crystal, method, estimated Stokes shift of the Eu²⁺ emission [eV], estimated spectral width of the luminescence band of divalent europium at 300 K [meV]
fluorite CaF2, an estimate of Eu²⁺'s light (r2SCAN+U ΔSCF and a learned potential's force constants), 0.12, 145